The silicon–vacancy pair moving on the zirconium sublattice in monoclinic ZrO2 (4- charge state) was studied in RPA+ on HSE06's orbitals (remark: In earlier runs, with structures that HSE06 relaxed itself, its barrier was 4.60 eV, so r2SCAN's may not suit this or the later methods; this method missed its lab check), where its ΔE_m for migration in the (0 1 -1) plane equals 4.68 eV.

Within RPA+ on r2SCAN's orbitals, migration of the molybdenum interstitial in zincblende AlAs (neutral charge state) (remark: At the highest saddle the closed shell isn't the lowest electronic state; If the spin changes on the way, to 4 unpaired electrons, the barrier in r2SCAN could be as low as 2.25 eV; If the spin changes on the way, to 4 unpaired electrons, the barrier in HSE06 could be as low as 2.22 eV; If the spin changes on the way, to 2 unpaired electrons, the barrier in r2SCAN in the smaller cell could be as low as 2.72 eV) is found to have a migration energy for three-dimensional diffusion of 3.14 eV.

Within r²SCAN, Pd migration by the vacancy mechanism in TiC in Fm-3m (rock-salt, on Ti's site, paired with a vacancy of Ti) (remark: The search reached its limit of time before it had tried every likely hop, so a lower path is likelier than usual; The C atoms round a vacancy of Ti can bond to each other in many ways, of which a search meets only some) is found to have a migration barrier in all three dimensions of 6.43 eV and a max. E_TS over solute jumps of 4.42 eV.

Migration of the platinum interstitial in 3C-SiC (2+ charge state) was studied in RPA+ on r2SCAN's orbitals (remark: this method missed its lab check), where its migration energy for three-dimensional diffusion equals 2.02 eV.

Migration of the iron interstitial in ordered zincblende SiGe in F-43m, No. 216 (1+ charge state, unpaired electrons: 3) was studied in HSE06 (remark: The search reached its limit of time before it had tried every likely hop, so a lower path is likelier than usual), where its migration barrier in all three dimensions equals 0.65 eV.

Within RPA+ on HSE06's orbitals, migration of the chlorine interstitial in zincblende CdTe (1- charge state) (remark: this method missed its lab check) is found to have a migration energy for three-dimensional diffusion of 0.84 eV.

Within HSE06, He migration by the interstitial mechanism in LaAlO3 in R-3c (rhombohedral, charge 0) is found to have a migration barrier in all three dimensions of 0.89 eV.

Within r²SCAN, Na migration by the interstitial mechanism in Cu2O in Pn-3m (cuprite, charge +1) is found to have a migration barrier in all three dimensions of 0.13 eV.

Within r2SCAN on a learned potential's paths, migration of the cobalt interstitial in Co in Fm-3m, No. 225 (path: the easiest) is found to have an activation barrier for hopping of 0.43 eV.

Within HSE06, the gallium–vacancy pair moving on the zinc sublattice in zincblende ZnSe (1- charge state) (remark: this method missed its lab check) is found to have a migration energy for three-dimensional diffusion of 1.70 eV.

Migration of the iron interstitial in monoclinic HfO2 (neutral charge state, unpaired electrons: 2) was studied in RPA+ on HSE06's orbitals (remark: this method missed its lab check), where its ΔE_m for migration in the (1 0 0) plane equals 2.49 eV.

Within RPA+ on r2SCAN's orbitals, H migration by the interstitial mechanism in C (diamond-cubic, charge +1) is found to have a migration energy for three-dimensional diffusion of 0.17 eV.

Within RPA+ on r2SCAN's orbitals, O migration by the vacancy mechanism in YOF (rhombohedral, charge +2) (remark: not checked against measurements) is found to have a migration energy for a nearest-neighbour jump of 2.78 Å of 0.88 eV.

Zinc vacancy diffusion in Zn4Se3S in P-43m, No. 215 (ion charge: 2, path: the easiest) was studied in r2SCAN on a learned potential's paths, where its activation barrier for hopping equals 1.16 eV.

S migration by the interstitial mechanism in SiO2 in P3221 (α-quartz, charge -2) was studied in HSE06, where its [0 0 1] migration barrier equals 0.48 eV.

Within r²SCAN, Al migration by the interstitial mechanism in WSe2 in P63/mmc (bulk 2H, charge +1) is found to have a ΔE_m for migration in the (0 0 1) plane of 1.30 eV and an E_m (3D, upper bound) of 3.47 eV.

Migration of the hydrogen interstitial in zincblende GaAs in F-43m, No. 216 (1- charge state) was studied in r²SCAN, where its migration barrier in all three dimensions equals 0.97 eV.

Migration of the gallium interstitial in zincblende InP in F-43m, No. 216 (1+ charge state) was studied in HSE06, where its migration barrier in all three dimensions equals 1.12 eV.

Within RPA+ on HSE06's orbitals, migration of the silicon interstitial in ordered zincblende GaInAs2 (2+ charge state) (remark: The program warned of gap_may_close) is found to have a ΔE_m for migration in the (0 0 1) plane of 0.73 eV.

O migration by the interstitial mechanism in BN in P63/mmc (hexagonal, charge -2) was studied in HSE06, where its ΔE_m for migration in the (0 0 1) plane equals 0.34 eV.

Migration of the carbon interstitial in orthorhombic YF3 in Pnma, No. 62 (2- charge state, unpaired electrons: 2) was studied in r²SCAN, where its [0 0 1] migration barrier equals 0.87 eV, its diffusion barrier in the (1 0 0) plane (upper limit) equals 0.97 eV and its E_m (3D, upper bound) equals 1.19 eV.

Within HSE06 on a learned potential's paths, silver vacancy diffusion in AgTbBaTe3 in Cmcm, No. 63 (ion charge: 1, path: the easiest) is found to have an activation barrier for hopping of 1.40 eV.

Within RPA+ on r2SCAN's orbitals, migration of the silver interstitial in zincblende ZnTe (1+ charge state) (remark: this method missed its lab check) is found to have a migration energy for three-dimensional diffusion of 0.24 eV.

Pd migration by the interstitial mechanism in LiTaO3 in R3c (rhombohedral, charge +2, unpaired electrons: 2) was studied in r²SCAN (remark: If the spin changes on the way, to 0 unpaired electrons, the barrier in r2SCAN could be as low as 1.75 eV; If the spin changes on the way, to 0 unpaired electrons, the barrier in HSE06 could be as low as 1.71 eV), where its migration barrier in all three dimensions equals 2.25 eV.

Within HSE06, Ge migration by the interstitial mechanism in GaN in P63mc (wurtzite, charge +4) (remark: In r2SCAN a form with the displaced host atom further from the guest, or the host further rearranged, lies up to 0.5 eV below the lowest compact form) is found to have a ΔE_m for migration in the (0 0 1) plane of 1.86 eV.

Migration of the indium interstitial in wurtzite AlN (3+ charge state) was studied in CCSD(T) embedded in RPA+ (remark: r2SCAN's barrier changed by +0.38 eV from the smaller supercell to the larger, so it may not be converged in the cell's size; In r2SCAN a form with the displaced host atom further from the guest, or the host further rearranged, lies up to 0.3 eV below the lowest compact form; r2SCAN's value in the smaller cell, where this and the later corrections are taken, differs from the larger cell's by 0.31 eV; this method missed its lab check), where its ΔE_m for migration in the (0 0 1) plane equals 2.06 eV.

Migration of the copper interstitial in hexagonal La2O3 (1+ charge state) was studied in CCSD(T) embedded in RPA+ (remark: this method missed its lab check), where its ΔE_m for migration in the (0 0 1) plane equals 0.45 eV.

Migration of the hydrogen interstitial in corundum Al2O3 in R-3c, No. 167 (1- charge state) was studied in HSE06, where its migration barrier in all three dimensions equals 1.40 eV.

Cu migration by the interstitial mechanism in Cu4SnP10 in R3m (charge: 1, path: the easiest) was studied in r2SCAN on a learned potential's paths, where its activation barrier for hopping equals 0.88 eV.

Within r2SCAN on a learned potential's paths, N migration by the vacancy mechanism in GaAlN2 in Pmc21 (charge: -3, path: the easiest) is found to have an activation barrier for hopping of 2.78 eV.

Br migration by the interstitial mechanism in ZnO (wurtzite, charge -1) was studied in r²SCAN (remark: this method missed its lab check), where its migration energy for three-dimensional diffusion equals 0.95 eV.

Potassium vacancy diffusion in KFr2I3 in P-3m1, No. 164 (ion charge: 1, path: the easiest) was studied in r2SCAN+rVV10 on a learned potential's paths, where its activation barrier for hopping equals 0.69 eV.